Calculated properties

In₂BiSe₃S in C2/m, monoclinic
functional: PBEsol
near-Fermi-level density of states (DOS, window half-width ≈ 0.4 eV): 0.253 states/eV per atom

NbWAl₆ in C2/m, monoclinic, neutral carbon in an interstitial position, 24-atom cell
functional: r2SCAN
near-Fermi-level density of states (DOS, window half-width ≈ 0.4 eV): 0.343 states/eV per atom

VSiSb in P4/nmm
functional: TPSS
near-Fermi-level density of states (DOS, window half-width ≈ 0.4 eV): 0.288 states/eV per atom

Y₂NiZn₇ in P4̄m2, tetragonal, neutral zinc self-interstitial, 30-atom cell
functional: AM05
near-Fermi-level density of states (DOS, window half-width ≈ 0.4 eV): 0.553 states/eV per atom

ZrPdIn₅ in P4/mmm, tetragonal, nickel incorporated on the palladium sublattice, 25% Ni
functional: PBEsol
near-Fermi-level density of states (DOS, window half-width ≈ 0.4 eV): 0.484 states/eV per atom

VW₅N₆ in P6̄m2, hexagonal, carbon incorporated on the nitrogen sublattice (site 1 of 3), 1 in 24
functional: r2SCAN+D3(BJ)-ATM
near-Fermi-level density of states (DOS, window half-width ≈ 0.4 eV): 0.465 states/eV per atom

Ba2Ru2AsP in Imma
functional: rVV10
near-Fermi-level density of states (DOS, window half-width ≈ 0.4 eV): 0.650 states/eV per atom

HfZr₂MoN₄ in P3m1, trigonal, titanium incorporated on the hafnium sublattice, 1 in 4
functional: GAM
near-Fermi-level density of states (DOS, window half-width ≈ 0.4 eV): 0.536 states/eV per atom

Zr₂TiCN₂ in P3m1, trigonal, tantalum incorporated on the zirconium sublattice (next to 3 C and 3 N), 1 in 8
functional: vdW-DF-cx
near-Fermi-level density of states (DOS, window half-width ≈ 0.4 eV): 0.337 states/eV per atom

CuSn₂Sb₃ in Cc, monoclinic, lead incorporated on the tin sublattice (site 2 of 2), 1 in 12
functional: HSE06
near-Fermi-level density of states (DOS, window half-width ≈ 0.4 eV): 0.067 states/eV per atom

Hf₃Au₂CuAl₃ in P31m, trigonal
functional: HSE12
near-Fermi-level density of states (DOS, window half-width ≈ 0.4 eV): 0.256 states/eV per atom

Sr₂In₂Al in C2/m, monoclinic, neutral strontium self-interstitial, 30-atom cell
functional: PBEsol
near-Fermi-level density of states (DOS, window half-width ≈ 0.4 eV): 0.446 states/eV per atom

Sc₂RuIrZn₂ in Pm, monoclinic
functional: PBEsol
near-Fermi-level density of states (DOS, window half-width ≈ 0.4 eV): 0.464 states/eV per atom

Pd₃Sb₂ in Ibam, orthorhombic, neutral missing antimony atom, 30-atom cell
functional: HSE06
near-Fermi-level density of states (DOS, window half-width ≈ 0.4 eV): 0.337 states/eV per atom

TiNb₂C₂ in C2/c, monoclinic, silver incorporated on the titanium sublattice, 1 in 6
functional: OFR2
near-Fermi-level density of states (DOS, window half-width ≈ 0.4 eV): 0.467 states/eV per atom

Ti2Ir13Rh in P42/mcm, middle pair
functional: optB88-vdW
near-Fermi-level density of states (DOS, window half-width ≈ 0.4 eV): 0.769 states/eV per atom